Calculations on a (010) film of CdGeN2 (about 14 Å thick (on the ordered crystal's own axes), with Mg for the outermost Cd) with HISS yield a theoretical bandgap energy of 3.03 eV. Calculations on Br substituting for Cl (site 2 of 3) in La2H2Cl3I in P3m1 (1 in 12) with rVV10 yield a substitution energy of 0.37 eV. Calculations on neutral Baᵢ in hexagonal BaPdP in P6̄m2 (calculated in a cell of 24 atoms) with rev-vdW-DF2 (remark: doubtful) yield a N(E) within ~0.4 eV of E_F of 0.314 states/eV per atom. Calculations on B substituting for Al (site 3 of 3) in In4GaAl3P8 in Pm (1 in 6) with r2SCAN yield a lattice parameter a of 6.896 Å, a b-axis lattice constant of 3.982 Å, a c-axis length of 13.26 Å, an average distance from the dopant site to its 4 nearest neighbors of 2.143 Å and an atomic volume change ΔΩ/Ω_0 of -2.717 %. Calculations on W5Mo3 in R32 with PBEsol yield a theoretical bandgap energy of 0.00 eV. With r2SCAN, we obtain for TaNb12Sb3 in Pmmm a N(E) within ~0.4 eV of E_F of 0.714 states/eV per atom. With r2SCAN, we obtain for neutral Pd_{Au} in rhombohedral Sc₄PdAu₂Ga in R3̄m (calculated in a cell of 32 atoms) a mean radial displacement of the defect's first coordination shell (positive outward) of -0.012 Å and a maximum change in position of a host atom of 0.215 Å. Calculations on Ru_{Fe} (next to 2 Al and 12 Fe) in tetragonal Fe₃Al in P4/mmm (1 out of 24) with PBEsol yield a N(E) within ~0.4 eV of E_F of 1.125 states/eV per atom, a spin polarization P close to the Fermi level of -12.49 %, a total spin moment per cell of 44.69 Bohr magnetons and a maximum spin magnetic moment on a single atom of 2.358 Bohr magnetons. Calculations on the (111) face of cubic Pt₃O₄ in Pm3̄n (8.1 Å thick film) with HSE06 yield a vacuum work function of 5.87 eV. Calculations on tetragonal Ru₂AuAl₃ in P4/mmm with LDA (remark: doubtful: it includes the strain energy of another functional's geometry) yield a formation energy of -0.63 eV/atom. With WC, we obtain for Ta3NbW4 in I4mm a N(E) within ~0.4 eV of E_F of 0.701 states/eV per atom. With MACE-MPA-0 (machine-learned potential), we obtain for orthorhombic In₆AsSb₅ in Amm2 (remark: doubtful: it relaxed to a cell whose proportions differ from the given one's by over 8%) a volume per atom of 28.9 Å³ per atom. Calculations on the (010) surface of BaSr5O6 in C2/m (11.0 Å film) with r2SCAN yield a valence band maximum below the vacuum level of 3.16 eV. Calculations on Nb_{V} in cubic VWMoMn in F4̄3m (1 out of 8) with rSCAN (remark: doubtful: it includes the strain energy of another functional's geometry) yield a substitution energy of 0.40 eV. With SevenNet-0 (machine-learned potential), we obtain for P_{Se} (site 4 of 4) in monoclinic PbSnSe₂ in P2/m (1 out of 16) a substitution energy of 1.12 eV. Calculations on neutral V_{Al} (site 3 of 3) in monoclinic In₄Al₃P₅Sb₂ in Cm (calculated in a cell of 42 atoms) with r2SCAN (remark: doubtful) yield a total spin moment per cell of 0.411 Bohr magnetons and a maximum spin magnetic moment on a single atom of 0.076 Bohr magnetons.